Simulation summary

orthorhombic Ni14RhAu (Amm2) by r²SCAN => enthalpy of formation 0.07 eV/atom
orthorhombic CaIn2As (Amm2) by r2SCAN+rVV10 => enthalpy of formation -0.59 eV/atom
tetragonal Sc2ReSi2 (P4/mbm) by r²SCAN => enthalpy of formation -0.76 eV/atom
trigonal LiMnGaF6 (P-31c) by r2SCAN+U => enthalpy of formation -3.02 eV/atom
hexagonal LaAgSn (P6_3mc) by r²SCAN => enthalpy of formation -0.72 eV/atom
tetragonal Ca2MgPd3Si4 (P-4m2) by r²SCAN => enthalpy of formation -0.64 eV/atom
tetragonal NaBa2CuO4 (P4/mmm) by r²SCAN => enthalpy of formation -1.99 eV/atom
triclinic V5Mo4Cr2 (P-1) by r²SCAN => enthalpy of formation -0.02 eV/atom
orthorhombic CaPd2Sn (Pmmn) by r²SCAN => enthalpy of formation -0.75 eV/atom
monoclinic C6H6F4N4O8 (P2_1/c) by r2SCAN+rVV10 => enthalpy of formation -0.70 eV/atom
cubic MnCoRuAl (F-43m) by r²SCAN => enthalpy of formation -0.41 eV/atom
orthorhombic Au4Al (Cmmm) by r²SCAN => enthalpy of formation -0.19 eV/atom
triclinic MnPF (P-1) by r²SCAN => enthalpy of formation -1.46 eV/atom
monoclinic CrPt8Cu2 (C2/m) by r²SCAN => enthalpy of formation -0.18 eV/atom
TmCuPb (P63mc) by r²SCAN => enthalpy of formation -0.48 eV/atom
triclinic C10H8N2O8Se2V2 (P-1) by r2SCAN+rVV10 => enthalpy of formation -0.64 eV/atom
orthorhombic RbKCdH4 (Cmcm) by r²SCAN => enthalpy of formation -0.22 eV/atom
orthorhombic MgFeScO4 (Imma) by r2SCAN+U => enthalpy of formation -2.85 eV/atom
hexagonal TiNbSi (P-62m) by r²SCAN => enthalpy of formation -0.72 eV/atom
Ag5CuBr8 (I-4) by r2SCAN+U+rVV10 => enthalpy of formation -0.39 eV/atom
orthorhombic MgWO4 (Pbcn) by r²SCAN => enthalpy of formation -2.60 eV/atom [measured: MgWO4 (P2/c): formation enthalpy -366.3 kcal/mol, or -2.647 eV/atom (298 K)]
orthorhombic BaIn7Sn5 (Imm2) by r²SCAN => enthalpy of formation -0.06 eV/atom
monoclinic CH8N3O3P (P2_1) by r2SCAN+rVV10 => enthalpy of formation -0.83 eV/atom
orthorhombic Zr3TaN2 (Cmcm) by r²SCAN => enthalpy of formation -1.26 eV/atom